DFT results

LiRuSiTa [F-43m], V(Si)^0 defect, 32-atom cell, from the pure elements by TPSS (remark: doubtful: it includes the strain energy of another functional's geometry) → formation energy 5.12 eV
CuNi4Zr [F-43m], Ni(Cu)^0 defect, 24-atom cell, from the pure elements by DFT-LDA (remark: doubtful: it includes the strain energy of another functional's geometry) → formation energy 0.28 eV
In5RhSc [P4/mmm], H(i)^0 defect, 28-atom cell, from the pure elements by r²SCAN+D3(BJ) → formation energy 0.55 eV
Si3SrZn4 [P4/mmm], Si(Zn)^0 defect, 32-atom cell, from the pure elements by BEEF-vdW (remark: doubtful: it includes the strain energy of another functional's geometry) → formation energy 0.91 eV
Hf2S10Sn3 [P-3m1], V(S)^0 defect (site 5 of 5), 45-atom cell, from the pure elements by r²SCAN+D3(BJ) → formation energy 1.99 eV
Ag5MgSc4 [P4/mmm], Mg(Sc)^0 defect (site 2 of 2), 40-atom cell, from the pure elements by DFT (PBEsol) → formation energy 0.09 eV
Bi2Rh2Y [Pmmn], Bi(i)^0 defect, 30-atom cell, from the pure elements by r²SCAN+SOC (remark: doubtful: it includes the strain energy of another functional's geometry) → formation energy 2.21 eV
GeIrLa [P6_3/mmc], H(i)^0 defect, 24-atom cell, from the pure elements by hybrid DFT (HSE06) (remark: doubtful: it includes the strain energy of another functional's geometry) → formation energy -0.36 eV
Ge2N8Si3Sn [R-3m], V(N)^0 defect (next to 1 Ge and 3 Si), 28-atom cell, from the pure elements by MS1 (remark: doubtful: it includes the strain energy of another functional's geometry) → formation energy 3.70 eV
Al6Cu5Ni [Cmmm], V(Cu)^0 defect (site 2 of 3), 36-atom cell, from the pure elements by hybrid DFT (HSE06) (remark: doubtful: it includes the strain energy of another functional's geometry) → formation energy -0.09 eV
Ba2Cu4Sb3Sn [P-4m2], V(Sb)^0 defect (5-fold site), 30-atom cell, from the pure elements by DFT (PBEsol) (remark: doubtful: this method may have relaxed the cell to another structure than the given one) → formation energy 2.96 eV
Al5Ir [I4/mcm], V(Ir)^0 defect, 48-atom cell, Al-rich by optB88-vdW (remark: doubtful: it includes the strain energy of another functional's geometry) → formation energy 0.86 eV
CdHg2SeTe2 [I-4m2], Hg(Te)^0 defect, 30-atom cell, from the pure elements by WC (remark: doubtful: it includes the strain energy of another functional's geometry) → formation energy 1.76 eV
AsSc5Se4 [Immm], As(Se)^0 defect (site 1 of 2), 30-atom cell, from the pure elements by hybrid DFT (HSE06) (remark: doubtful: it includes the strain energy of another functional's geometry) → formation energy 0.04 eV
AsB2Nb5 [Fmmm], V(B)^0 defect, 32-atom cell, from the pure elements by PET-OMAD-S (machine-learned potential) → formation energy 2.95 eV
C2Hf3N3Zr2 [Cm], V(Zr)^0 defect (next to 6 N), 30-atom cell, from the pure elements by hybrid DFT (HSE06) (remark: doubtful: it includes the strain energy of another functional's geometry) → formation energy 3.35 eV
infinite-layer barium cuprate, V(Cu)^0 defect, 32-atom cell, from the pure elements by GAM (remark: doubtful: it includes the strain energy of another functional's geometry) → formation energy 1.12 eV
As6Ga7Sb [Cm], Sb(As)^0 defect (site 5 of 6), 42-atom cell, from the pure elements by r²SCAN-L (remark: doubtful: it includes the strain energy of another functional's geometry) → formation energy 0.58 eV
TiVGe [I4/mmm], neutral Ti-on-Ge antisite, 30-atom cell, from the pure elements by AM05 (remark: doubtful: it includes the strain energy of another functional's geometry) → formation energy 3.41 eV
Al5AsGa3P7 [R3m], V(P)^0 defect (site 3 of 7), 48-atom cell, from the pure elements by hybrid DFT (HSE06) (remark: doubtful: it includes the strain energy of another functional's geometry) → formation energy 4.06 eV
In6N2P3Sb [Pm], In(P)^0 defect (site 1 of 3), 24-atom cell, from the pure elements by hybrid DFT (HSE06) (remark: doubtful: it includes the strain energy of another functional's geometry) → formation energy 2.85 eV
Ta8Zn [I4/mmm], neutral Ta vacancy (next to 12 Ta and 2 Zn), 27-atom cell, Zn-rich by SOGGA (remark: doubtful: it includes the strain energy of another functional's geometry) → formation energy 3.48 eV
In4NP3 [Pmm2], P(N)^0 defect, 32-atom cell, from the pure elements by DFT-LDA (remark: doubtful: it includes the strain energy of another functional's geometry) → formation energy -0.82 eV
Cl6TcTl2 [Fm-3m], Tc(Tl)^0 defect, 36-atom cell, from the pure elements by MACE-MPA-0 (machine-learned potential) (remark: doubtful: the cell's symmetry or starting geometry may have kept it from a lower structure) → formation energy 5.60 eV
Ba4Nb3O12Sc [Im-3m], V(Nb)^0 defect, 40-atom cell, from the pure elements by DFT (PBEsol) → formation energy 6.29 eV
Ba3Nb4O12 [Im-3m], neutral O vacancy, 38-atom cell, from the pure elements by SevenNet-l3i5 (machine-learned potential) → formation energy 5.55 eV
C3P2Ti5 [R-3m], V(Ti)^0 defect (site 3 of 3), 40-atom cell, from the pure elements by DFT (r2SCAN) → formation energy 6.18 eV
ScAuSi [P-6m2], neutral Sc vacancy (site 2 of 2), 24-atom cell, from the pure elements by DFT (PBEsol) → formation energy 2.92 eV
Bi2Sb2Se3Te3 [C2/m], Bi(Se)^0 defect (6-fold site), 30-atom cell, from the pure elements by r²SCAN+D3(BJ) → formation energy 1.71 eV
Ca3In8Mg3 [C2/m], Mg(Ca)^0 defect (17-fold site), 28-atom cell, from the pure elements by MACE-MPA-0 (machine-learned potential) → formation energy 1.55 eV
Mo2Nb5Ti5 [C2/m], V(Ti)^0 defect (next to 6 Mo, 6 Nb and 2 Ti), 36-atom cell, from the pure elements by DFT (PBEsol) → formation energy 3.00 eV
Ag2Zn5Al [I4/mmm], neutral Zn vacancy (next to 4 Ag and 8 Zn), 32-atom cell, from the pure elements by PET-OMAD-S (machine-learned potential) → formation energy 0.53 eV